Computed values

formula  symmetry  theory  result
Sr2Ag2AsP  P-6m2  DFT (r2SCAN)  electrons per atom (filled shells, P 3p) 4.6; band centre from the valence band top (filled shells, P 3p) -2.85 eV
Rh₅CoNb₂  Amm2  DFT (r2SCAN)  electrons per atom (filled shells, Nb 4d) 4.1; band centre from the Fermi level (filled shells, Nb 4d) -2.96 eV; electrons per atom (filled shells, Co 3d) 7.7; band centre from the Fermi level (filled shells, Co 3d) -2.36 eV; electrons per atom (filled shells, Rh 4d) 8.2; band centre from the Fermi level (filled shells, Rh 4d) -3.02 eV
Np₂BrF₆  C2/m  r²SCAN+U  electrons per atom (filled shells, F 2p) 5.5; band centre from the valence band top (filled shells, F 2p) -5.11 eV
Bi₂RhY  I4/mmm  r²SCAN+rVV10  electrons per atom (filled shells, Bi 6p) 3.3; band centre from the Fermi level (filled shells, Bi 6p) -3.20 eV
C₁₀H₁₁CrNO₂  P2₁/m  r²SCAN+rVV10  electrons per atom (filled shells, N 2p) 2.8; band centre from the valence band top (filled shells, N 2p) -5.67 eV; electrons per atom (filled shells, H 1s) 0.6; band centre from the valence band top (filled shells, H 1s) -6.33 eV; electrons per atom (filled shells, Cr 3d) 5.1; band centre from the valence band top (filled shells, Cr 3d) -1.63 eV
In₄RuLa  Cmcm  DFT (r2SCAN)  electrons per atom (filled shells, La 5d) 2.2; band centre from the Fermi level (filled shells, La 5d) -2.05 eV; electrons per atom (filled shells, La 4f) 0.2; band centre from the Fermi level (filled shells, La 4f) -1.19 eV; electrons per atom (filled shells, Ru 4d) 7.6; band centre from the Fermi level (filled shells, Ru 4d) -1.58 eV
ZnNiTa  Pmma  DFT (r2SCAN)  electrons per atom (filled shells, Ta 5d) 4.4; band centre from the Fermi level (filled shells, Ta 5d) -2.62 eV; electrons per atom (filled shells, Ni 3d) 8.8; band centre from the Fermi level (filled shells, Ni 3d) -2.35 eV; electrons per atom (filled shells, Zn 3d) 9.9; band centre from the Fermi level (filled shells, Zn 3d) -7.71 eV
Ir₇Y₂  R3̄m  DFT (r2SCAN)  electrons per atom (filled shells, Y 4d) 2.1; band centre from the Fermi level (filled shells, Y 4d) -2.82 eV; electrons per atom (filled shells, Ir 5d) 7.9; band centre from the Fermi level (filled shells, Ir 5d) -3.16 eV
In₂Hf₄CN  P3̄m1  DFT (r2SCAN)  electrons per atom (filled shells, C 2p) 3.3; band centre from the Fermi level (filled shells, C 2p) -3.75 eV; electrons per atom (filled shells, N 2p) 4.0; band centre from the Fermi level (filled shells, N 2p) -6.00 eV
Ti₆C₃O₂N  C2/m  DFT (r2SCAN)  electrons per atom (filled shells, Ti 3d) 2.6; band centre from the Fermi level (filled shells, Ti 3d) -3.70 eV; electrons per atom (filled shells, C 2p) 3.4; band centre from the Fermi level (filled shells, C 2p) -3.94 eV; electrons per atom (filled shells, O 2p) 5.0; band centre from the Fermi level (filled shells, O 2p) -6.61 eV
Sr3SnBi4  Pmn21  r²SCAN+rVV10  electrons per atom (filled shells, Bi 6p) 3.9; band centre from the Fermi level (filled shells, Bi 6p) -2.01 eV
Ti3CuIn  C2/m  DFT (r2SCAN)  electrons per atom (filled shells, Ti 3d) 2.9; band centre from the Fermi level (filled shells, Ti 3d) -1.31 eV; electrons per atom (filled shells, Cu 3d) 9.7; band centre from the Fermi level (filled shells, Cu 3d) -3.50 eV; electrons per atom (filled shells, In 5s) 1.2; band centre from the Fermi level (filled shells, In 5s) -6.17 eV
Mn3Cr3Te2O16  P1  r²SCAN+U  electrons per atom (filled shells, Mn 3d) 4.8; band centre from the valence band top (filled shells, Mn 3d) -4.74 eV; electrons per atom (filled shells, Cr 3d) 4.1; band centre from the valence band top (filled shells, Cr 3d) -2.71 eV; electrons per atom (filled shells, Te 5s) 0.7; band centre from the valence band top (filled shells, Te 5s) -11.23 eV
Co₅Si  Cmmm  DFT (r2SCAN)  electrons per atom (filled shells, Co 3d) 7.8; band centre from the Fermi level (filled shells, Co 3d) -3.08 eV; electrons per atom (filled shells, Si 3p) 3.2; band centre from the Fermi level (filled shells, Si 3p) -5.24 eV
ZrMn₂CaO₆  R3  r²SCAN+U  electrons per atom (filled shells, Mn 3d) 5.0; band centre from the valence band top (filled shells, Mn 3d) -4.00 eV; electrons per atom (filled shells, Zr 4d) 1.8; band centre from the valence band top (filled shells, Zr 4d) -4.67 eV; electrons per atom (filled shells, O 2p) 5.1; band centre from the valence band top (filled shells, O 2p) -3.81 eV
HgTlPS₄  P2₁/m  r²SCAN+rVV10  electrons per atom (filled shells, Tl 6s) 1.9; band centre from the valence band top (filled shells, Tl 6s) -3.95 eV; electrons per atom (filled shells, Tl 6p) 0.9; electrons per atom (filled shells, Hg 5d) 9.9; band centre from the valence band top (filled shells, Hg 5d) -6.25 eV; electrons per atom (filled shells, P 3p) 2.8